r²SCAN predicts that the (100) surface of spinel CoCr2O4 (Fd-3m) has a surface energy γ of 1.75 J m-2.
r2SCAN+rVV10 predicts that AgC2O2 (P21/c) has a crystal density of 4.61 g/cm3, an energy relative to competing phases of 432 meV per atom and an E$_{coh}$ of 5.26 eV/atom.
r²SCAN predicts that La2PSe (R-3m) has a ΔE$_{f}$ of -2.12 eV/atom.
r²SCAN gives CuBe$_{2}$GaSe$_{4}$ (I$\bar{4}$2m, no. 121) a ΔE$_{f}$ of -0.73 eV/atom.
r²SCAN predicts that spinel magnesium chromite has a maximum on-site magnetic moment of 2.41 μ_B, a magnetization of 0.00 T and an E(lowest non-FM order) − E(FM) of -38 meV per magnetic atom. Experimentally, it has an ordered moment of 2.63 μB (for Cr, 4.2 K).
G₀W₀@r2SCAN gives yttrium hexaboride (YB$_{6}$) (Pm$\bar{3}$m, no. 221) a G0W0 quasiparticle lifetime of electrons 2 eV above the Fermi level of 8.7 fs, a G₀W₀ IMFP for 2 eV electrons of 3.9 nm, a G₀W₀ IMFP for 5 eV electrons of 0.9 nm, a G0W0 quasiparticle lifetime of holes 2 eV below the Fermi level of 16.9 fs and a G0W0 hole inelastic mean free path at 2 eV of 10.0 nm.
r²SCAN gives Ca$_{2}$ZnO$_{3}$ (P$\bar{3}$m1, no. 164) a net magnetic moment μ of 0.00 μB per atom.
r²SCAN predicts that Zr$_{3}$NiC (Cmcm, no. 63) has a bulk modulus of 149 GPa.
an optimally tuned hybrid (PBE-based, with a spin-orbit correction) predicts that InSiTe$_{3}$ (P$\bar{3}$1m, no. 162) has a calculated band gap indirectness (E$_{dir}$ − E$_{g}$) from the optimally tuned hybrid of 0.39 eV.
r2SCAN+rVV10 predicts that BaLa$_{3}$Te$_{4}$ (R$\bar{3}$m, no. 166) has an average volume per atom of 35.7 Å3/atom.
HSE06 predicts that xenotime holmium orthophosphate (remark: 4f levels left out) has a calculated band-gap energy of 8.12 eV.
Boltzmann equation in the hybrid HSE06 gives monoclinic copper germanium sulfide (temperature: 300) a HSE06-BTE ⟨κ$_{l}$⟩ at 300 K of 3.88 W/m-K, a min. principal κ$_{L}$ (300 K, BTE, HSE06) of 3.50 W/m-K, a HSE06 Boltzmann-transport lattice thermal conductivity anisotropy (highest/lowest direction) at 300 K of 1.27 and a HSE06-BTE average phonon linewidth normalized by frequency at 300 K of 4.27 %. Experimentally, Cu2GeS3 (Cc) has a thermal conductivity of 1.2 W/(m K) (polycrystal, 298 K).
HSE06 gives Tl4V2O7 (P-3m1) a calculated min. direct gap of 3.47 eV, a crystal density of 6.96 g/cm3 and an energy relative to competing phases of -5 meV per atom. In experiments on Tl4V2O7 (phase not stated), the density is 8.21 g/cm³ (292 K).
Ziman's formula (on r2SCAN's electron-phonon coupling, with PBEsol's spin-orbit correction) predicts that Th$_{2}$NiSi$_{3}$ (P$\bar{6}$m2, no. 187) has a (1/ρ)(dρ/dT) of the phonon-limited resistivity at 300 K in r2SCAN with any SOC correction of 0.392 % per K.
r2SCAN+U gives CaLaCrVO$_{6}$ (Pc, no. 7) a wavenumber of the softest optical phonon of 93 cm⁻¹.
r²SCAN gives TaRh4Ga3 (I4/mmm) an average volume per atom of 14.2 Å3/atom.
r²SCAN predicts that AuIrTe$_{4}$ (P2/m, no. 10) has a hyperbolic bandwidth of 0.00 eV, a chroma of 5.3, a L* of 78, an a* value of -2, a b* color value (+ yellow, − blue) of 5 and a total solar absorptance of a smooth, flat surface of 48 %.
r²SCAN gives the (1 1 3) surface of HfIrAl$_{5}$ (P4/mmm, no. 123) an electron work function of 4.36 eV.
r²SCAN predicts that Zr$_{3}$Ni$_{4}$As$_{4}$ (Immm, no. 71) has a net magnetic moment μ of 0.00 μB per atom.
r2SCAN+rVV10 predicts that LiSb$_{4}$Te$_{7}$ (P$\bar{3}$m1, no. 164) (wavelength: 633, thickness: 10) has a b* color value (+ yellow, − blue) of -1, a chroma of 1, a total solar absorptance of a smooth, flat surface of 43 %, a light transmittance τ$_{v}$ of a layer of thickness 10 nm under daylight illumination of 10 %, a hyperbolic bandwidth of 0.00 eV and a difference in %R between polarizations (λ = 633 nm) of 0 points.
r2SCAN, for the best-conducting or the mean polarisation predicts that yttrium monosulfide (YS) (Pm$\bar{3}$m, no. 221) (remark: above a zero of ε1 at 1.85 eV that is too damped to count) has a lowest plasmon excitation energy (polarization-averaged or polarized along the best-conducting direction) of 18.00 eV.
PBEsol predicts that Sc$_{5}$Mg$_{4}$ (I4/mmm, no. 139) has a ΔE$_{f}$ of 0.01 eV/atom.
an optimally tuned hybrid (PBE-based, with a spin-orbit correction) gives Zr2TiO6 (P42/mnm) a calculated band gap indirectness (E$_{dir}$ − E$_{g}$) from the optimally tuned hybrid of 0.07 eV.
at 0 K, r2SCAN gives Zn$_{3}$Al$_{2}$Te$_{6}$ (C2, no. 5) a largest clamped electro-optic coefficient of 4.21 pm/V, a n³r^S in the optimum orientation of 85.2 pm/V and a highest ratio of constant-strain n³r to relative permittivity along the field of 8.47 pm/V.
PBEsol gives Ba2TiSi2O8 (P4bm) an e$_{33}$,max of 1.47 C/m2, a piezoelectric voltage coefficient g$_{33}$ along the direction of its maximum of 190.8 mV m/N, a hydrostatic piezoelectric coefficient d$_{h}$ of 6.3 pC/N, a max. k_t² of 13.0 %, a minimum principal strain per unit electric field along the polar axis of -0.9 pC/N and a k²_max (thickness-shear mode) of 48.8 %.
linear response in r2SCAN gives TiNiSi-type YPdAl a total EPC strength of 0.37.
r2SCAN+rVV10 predicts that Ge(OH)Cl (C2/m, no. 12) has a net magnetic moment μ of 0.00 μB per atom.
r²SCAN predicts that the (10-11) surface of V2GaC (P63/mmc) has a surface energy γ of 2.34 J m-2.
r²SCAN predicts that the (11$\bar{2}$0) surface of Sr$_{5}$Al$_{5}$Sn (P$\bar{6}$m2, no. 187) has a surface energy γ of 0.71 J m-2.
r2SCAN+rVV10 gives La$_{2}$GeCl$_{2}$ (R$\bar{3}$m, no. 166) a ΔE$_{f}$ of -2.00 eV/atom.
AMSET without the carriers' screening of phonons (r2SCAN's bands fitted to HSE06's, with spin-orbit coupling) predicts that ZrSnO$_{4}$ (P2/c, no. 13) (temperature: 900, bands: hse06, carriers: holes, doping: 19) has a relative contribution of polar optical phonons to hole scattering in the pure crystal at 900 K of 95 %, a hole POP scattering rate at 900 K (undoped crystal) of 1096.9 per ps and an AMSET-predicted Seebeck coefficient α at n$_{h}$ = 10¹⁹ cm⁻³ and T = 900 K of 665 uV/K.
r²SCAN predicts that the (1 0 7) surface of Zr$_{4}$Cu$_{3}$ (I4/mmm, no. 139) has an electron work function of 3.93 eV.